DFT results

We ran HSE06 on AmO2 (P42/mnm) (remark: doubtful) and found that its computed Eg is 1.12 eV.
We ran PBEsol on CuBiW2O8 (P1) (at 10 GPa) and found that its longest center-to-vertex distance in the Bi coordination polyhedron is 2.388 Å and its ΔV/V is -14.72 %.
When C16H15 (#2) is calculated with r²SCAN+D3(BJ) (remark: doubtful), the hole effective mass (harmonic mean over directions) is 2.003 m_e.
When InGaSe3 (#160) is calculated with r²SCAN+D3(BJ), the crystallographic density Dx is 5.960 g cm⁻³, the mean NN distance is 2.616 Å, the lattice constant a is 3.830 Å, the lattice parameter c is 27.73 Å and the average first-shell bond length around the Se site is 2.713 Å.
We ran revM06 on HfS2I2 (#2) and found that its computed Eg is 3.93 eV.
When Sb3P5O14 (#2) is calculated with PBEsol, the computed Eg is 2.44 eV.
When Cd3Zn3Se5Te (#156) is calculated with MN15-L, the computed minimum direct energy gap is 1.028 eV.
We ran r2SCAN on W2RuCo3 (R-3m) and found that its refractive index at a wavelength of 193 nm is 1.216.
We ran vdW-DF3-opt1 on Al3BiTe2 (#139) and found that its formation energy from the elements is -0.14 eV atom⁻¹.
We ran r2SCAN on Sr2Cu2Al (#166) (+2.4% biaxial strain in the (0001) plane, other dimensions held) and found that its density of states N(E) averaged over approximately EF ± 0.2 eV is 0.645 states/eV per atom, its energy relative to the unstrained structure is 11.64 meV/atom and its half-trace of the in-plane stress tensor (compression negative) is 2.506 GPa.
We ran MACE-MPA-0 (machine-learned potential) on V4Pd4AgAu3 (#5) (-0.5% biaxial strain in the (001) plane) and found that its energy relative to the unstrained structure is 0.319 meV/atom and its half-trace of the in-plane stress tensor (compression negative) is -0.679 GPa.
We ran HSE06 on c-BN (+2.4% shear strain between [110] and [001]) and found that its computed Eg is 5.74 eV. When unstrained BN (cubic, F-43m) is measured, the band gap is 6.4 eV.
We ran r2SCAN on Co4Pt3Mn2 (#12) (-3.6% biaxial strain in the (001) plane, other dimensions held) and found that its density of states N(E) averaged over approximately EF ± 0.2 eV is 0.621 states/eV per atom, its spin polarization around the Fermi energy is -45.64 % and its largest local magnetic moment (spin contribution) is 3.665 μ_B.
When Ru2CoNiAl4 (Immm) is calculated with HSE06, the computed Eg is 0.00 eV.
We ran PBEsol on TiBi (#198) (on the lattice of ZrBi) and found that its density of states N(E) averaged over approximately EF ± 0.2 eV is 0.762 states/eV per atom, its VRH shear modulus G is 24.49 GPa, its Young's modulus (Voigt–Reuss–Hill average) is 63.57 GPa, its elastic constant C11 is 100.6 GPa, its elastic constant C12 is 28.25 GPa and its elastic constant C44 is 18.78 GPa.
We ran r2SCAN on Cu (#225) and found that its density of states N(E) averaged over approximately EF ± 0.2 eV is 0.283 states/eV per atom and its mean Fermi speed is 11.50 10⁵ m/s.
We ran MS-PBEl on Mn2HfTeO8 (#65) and found that its formation energy from the elements is -1.89 eV atom⁻¹.
We ran r2SCAN on ZrNi3Ge2Si2 (Pm) and found that its lattice constant a is 5.061 Å, its cell length b is 3.780 Å, its lattice parameter c is 6.117 Å, its crystallographic density Dx is 6.802 g cm⁻³, its mean NN distance is 2.359 Å and its β (conventional cell) is 102.0 deg.
When AuSn2Sb3 (#9) is calculated with PET-OMat-S (machine-learned potential), the VRH shear modulus G is 12.84 GPa, the Young's modulus (Voigt–Reuss–Hill average) is 34.79 GPa, the Poisson's ratio from the Hill-averaged bulk and shear moduli is 0.355, the longitudinal sound speed in the polycrystalline material is 3.016 km s⁻¹, the transverse elastic wave velocity in the polycrystal is 1.429 km s⁻¹ and the Debye temperature from elastic wave velocities is 146.1 K.
We ran HSE06 on AgCuHgGeSe4 (#40) and found that its computed Eg is 0.00 eV.
We ran MVS on Ca3SnO5 (#140) and found that its me* is 0.43 m_e.
We ran BLYP on HfAgSi2 (P4/nmm) and found that its density of states N(E) averaged over approximately EF ± 0.2 eV is 0.464 states/eV per atom.
When Co4Pd5PtNi2 (#1) (P1 order with 40% unlike pairs) is calculated with HSE06 (remark: doubtful: the cells may be in different spin or electronic states, so their differences needn't come from the stated change), the density of states N(E) averaged over approximately EF ± 0.4 eV is 0.332 states/eV per atom, the spin polarization around the Fermi energy is -28.62 % and the largest local magnetic moment (spin contribution) is 2.329 μ_B.
We ran PBEsol on LiSe (P63/mmc) and found that its incompressibility is 35 GPa.